Calculated properties

According to r2SCAN+rVV10, a C atom (in C5O5W; bonded to O and W, and to 3 Ru of the surface) of the adsorbed product of the step W(CO)6 → W(CO)5* + CO* on adsorbate-free Ru (0001) facet (areal coverage of 0.99 per square nanometer) (remark: the product may have lower forms) has a bond length C-O of 1.23 Å, a bond length C-W of 2.20 Å, a shortest bond length C-Ru (to the surface) of 2.05 Å, a longest bond length C-Ru (to the surface) of 2.58 Å and a height above the adsorbate-free surface's top heavy atom of 1.7 Å. At the transition-state theory on RPBE with r2SCAN+rVV10's prefactor level, an individual Ag adatom on the (110) face of silver (remark: the same calculation in r2SCAN+rVV10 missed its lab check on barriers) shows a rate per path of hopping in the second easiest direction (25 °C) of 1.1 s⁻¹, a rate per path of hopping in the second easiest direction (100 °C) of 330 s⁻¹, a rate per path of hopping in the second easiest direction (250 °C) of 230000 s⁻¹ and a rate per path of hopping in the second easiest direction (400 °C) of 8.4e+06 s⁻¹. According to r2SCAN, an O atom (bonded to 1 Ga and 3 Zn; to 2 Ga and 1 Zn without the defect; 3.22 Å from the defect) at interstitial H (charge -1; as a hydroxyl; nearest metals Zn at 2.4 Å, Ga at 2.5 Å, Ga at 2.6 Å, Zn at 2.7 Å and Ga at 3.0 Å) in amorphous Ga-Zn oxide (Ga:Zn = 1:1) (remark: not checked against measurements; a learned potential made the glass; metals trap two of the electrons; includes a lasting rearrangement of the glass; without the cell's charged background, about 0.2 eV higher per unit of positive charge; with the core hole its sign may differ) has an initial-state O 1s binding-energy shift (relative to its element's mean in the defect-free film) of -0.05 eV and an initial-state O 1s binding-energy shift (relative to the same atom without the defect) of -0.14 eV. At the LDA on r2SCAN+rVV10 geometries level, ferroelectric orthorhombic (Pca2_1) Hf0.5Zr0.5O2(001) sandwiched between HfN(110) electrodes under short-circuit conditions (8 cation layers, ordered alloy, rock-salt HfN strained to match the film, abrupt interfaces, single domain, polarization referenced to cubic fluorite) (remark: not checked against measurements; the electrode is strained by up to 5.1%; a band edge may be pinned at the Fermi level) shows an out-of-plane electric field in the film (negative if it opposes the polarization) of -2.8 MV/cm. At the r2SCAN level, Ce-doped polar orthorhombic Hf0.5Zr0.5O2 (Pca2₁) with Ce on 12.5% of cation sites ((111)-oriented film at +2% epitaxial strain, biaxial, one Hf14Zr14Ce4O64 special quasirandom structure, uniform switching in which polar layers become spacers and vice versa) (remark: the same calculation in r2SCAN+rVV10 missed its lab check; another path to the same state is lower; real films switch at far lower fields) shows an intrinsic coercive field from the path's steepest slope (forward) of 8.5 MV/cm and an intrinsic coercive field from the path's steepest slope (backward) of 8.8 MV/cm. At the HISS level, a N(As)-V(As) pair in zincblende GaAs (space group F-43m) (net magnetization 0 μB (q = +3), 1 μB (q = +2)) (remark: one charge is never the lowest (negative U); such values missed their lab check) shows a relaxation energy (charge +3, from the geometry of charge +2) of 0.45 eV, a Huang Rhys factor (charge +3, from the geometry of charge +2) of 33, an effective phonon energy (charge +3, along the +3/+2 configuration coordinate) of 13 meV, a relaxation energy (charge +2, from the geometry of charge +3) of 0.31 eV, a Huang Rhys factor (charge +2, from the geometry of charge +3) of 25 and an effective phonon energy (charge +2, along the +3/+2 configuration coordinate) of 12 meV. At the HSE06-D3(BJ)//r2SCAN+rVV10 level, the etch reaction PdCl2(s) + HNMe2(g) → PdCl(NMe2)(g) + HCl(g) of bulk PdCl2 (space group Pnnm) (remark: only r2SCAN+rVV10 has a lab check's verdict; another spin state is close in energy) shows an overall reaction energy per atom removed of 3.05 eV. According to PBE0-D3(BJ) on r2SCAN+rVV10 geometries, the reaction Si-Si + HCl → Si-Cl + H-Si of one molecule with one Si-Si bond in x = 1.5 composition of a-SiOₓ modeled by Si44O66 (at one representative 2.33 Å bond, attacked Si coordinated to 3 O and 1 Si, leaving Si coordinated to 1 O and 3 Si at 104°, 108° and 114° to that bond) (remark: the same calculation in r2SCAN+rVV10 missed its lab check on reaction energies; the glass is a bond-switching model) has a reaction energy (from the free gas and the empty glass, negative if favourable) of 0.25 eV.